Relaxed structures from a DFT study of the aqueous cleavage of the Si-O bond of Si(CH3)(OH)2-OSiH3 (a cluster model of a low-k organosilicate) by acid hydrolysis with H3O⁺; 4 further explicit waters

They can include metastable forms and fragments. Learned potentials proposed many of the starting structures.

The reactants' complex (1 C, 19 H, 8 O and 2 Si atoms, charge +1, singlet), relaxed in B3LYP-D4 in a continuum of water:
30
pbc="F F F"
C 1.057 -3.287 -0.859
Si 1.094 -1.493 -0.47
O -0.267 -0.769 -1.04
O 1.074 -1.193 1.168
O 2.422 -0.786 -1.108
Si 3.429 0.516 -1.168
O -2.594 0.8 1.608
O -0.293 1.919 -0.71
O -2.938 2.49 -0.293
O -0.047 1.166 1.947
O -2.574 -1.394 0.306
H 1.09 -3.45 -1.948
H 1.922 -3.798 -0.407
H 0.138 -3.748 -0.465
H -0.299 0.225 -1.013
H 1.788 -1.545 1.721
H 4.627 0.132 -1.948
H 2.744 1.653 -1.83
H 3.826 0.913 0.204
H -2.643 -0.105 1.109
H -2.812 1.515 0.901
H 0.424 0.309 1.795
H -0.04 1.892 0.241
H 0.401 2.424 -1.161
H -1.997 2.463 -0.594
H -3.102 3.407 -0.023
H 0.307 1.542 2.767
H -1.611 0.94 1.836
H -1.791 -1.242 -0.279
H -3.333 -1.496 -0.289

The products' complex (1 C, 19 H, 8 O and 2 Si atoms, charge +1, singlet), relaxed in B3LYP-D4 in a continuum of water:
30
pbc="F F F"
C 0.203 0.873 -3.541
Si -0.409 -0.059 -2.078
O 0.801 -0.116 -0.961
O -0.972 -1.564 -2.442
O -0.053 -1.439 1.309
Si -0.534 -3.037 1.252
O 1.682 -0.167 3.064
O -1.627 0.734 1.415
O 1.799 2.257 -0.008
O 0.545 1.957 2.185
O -1.675 0.684 -1.305
H 1.012 0.32 -4.045
H 0.594 1.857 -3.237
H -0.61 1.032 -4.267
H 0.622 -0.621 -0.131
H -0.421 -2.151 -2.982
H 0.543 -3.764 0.546
H -0.697 -3.576 2.624
H -1.816 -3.154 0.518
H 1.053 1.161 2.597
H 1.207 -0.785 2.462
H 2.618 -0.23 2.815
H -2.489 0.848 1.845
H -1.775 0.799 0.438
H 1.488 2.982 -0.574
H 1.505 1.425 -0.455
H 1.041 2.166 1.301
H -0.356 1.577 1.916
H -0.738 -0.738 1.48
H -2.54 0.728 -1.741

An intermediate (1 C, 19 H, 8 O and 2 Si atoms, charge +1, singlet), relaxed in B3LYP-D4 in a continuum of water:
30
pbc="F F F"
C -1.448 0.082 0.812
Si -0.393 -1.091 -0.161
O 0.764 -0.471 -1.196
O -0.551 -2.734 -0.046
O 0.875 -1.244 1.224
Si 1.256 -2.623 2.132
O 0.231 2.13 -1.926
O 1.029 2.996 0.577
O -1.625 -1.086 -1.641
O 2.019 0.867 1.848
O -2.285 1.235 -2.524
H -2.301 0.482 0.248
H -0.835 0.925 1.166
H -1.832 -0.438 1.704
H 1.673 -0.465 -0.861
H -1.25 -3.173 -0.552
H 1.88 -3.645 1.271
H 0.044 -3.134 2.8
H 2.23 -2.135 3.134
H 1.646 1.658 1.359
H 0.763 2.47 -2.663
H 0.52 1.196 -1.791
H 0.713 2.755 -0.327
H 0.244 3.326 1.04
H -1.361 -1.605 -2.421
H -1.933 -0.17 -1.991
H 2.96 0.83 1.617
H 1.371 -0.332 1.492
H -1.445 1.728 -2.346
H -2.961 1.664 -1.976
